{"formula": "AlF3", "case": "fluorine recoil atom, α-AlF3 structure, bonded to 2 Al, 176-atom cell at 0 K, kicked about 3° off [0001], 54° from pointing at a bonded neighbour, on a line that passes 0.8 Å from the F atom 4.1 Å ahead, one trajectory after a recoil of 15.7 eV", "xc": "r2SCAN molecular dynamics", "number of Al lattice sites left unoccupied": 0.00, "number of F lattice sites left unoccupied": 1, "final count of defect atoms (interstitials + shifted atoms + antisites)": 2, "number of atoms relocated to another lattice site of their own species": 0.00, "final distance of the primary recoil atom from its original lattice site [Å]": 2.8}